Computed values

Task: estimate the r2SCAN+rVV10 result for SrAl2Te4 in I422.
Answer: min ω<sub>opt</sub>(Γ) 40 cm-1 and maximum zone-center phonon frequency with LO-TO splitting 354 cm-1

Task: estimate the r2SCAN+D4 result for C4 Cu1 N3 in #1.
Answer: min ω<sub>opt</sub>(Γ) 43 cm-1 and maximum zone-center phonon frequency with LO-TO splitting 2280 cm-1